DFT results

transition-state theory on rev-vdW-DF2//r2SCAN+rVV10 (no better than guessing on published processes) gives the initial uptake of (cyclopentadienyl)tris(dimethylamido)hafnium after the inhibitor iodoethane (100 Pa; a full layer wherever it stays) on pristine Cu(111) compared to a-HfO$_2$ with a surface OH density of 6.7 per nm² (at 10 Pa precursor) (remark: this method missed its lab check on sticking probabilities; first steps on ideal surfaces, not a film's selectivity; one patch of a glass that a learned potential made; this approach missed its lab check on selectivity; uptake on HfO2 is rough) a decadic logarithm of the uptake rate ratio r(Cu(111))/r(HfO$_2$) at 150 °C of -1.6, a decadic logarithm of the uptake rate ratio r(Cu(111))/r(HfO$_2$) at 250 °C of -2.5 and a decadic logarithm of the uptake rate ratio r(Cu(111))/r(HfO$_2$) at 350 °C of -2.8.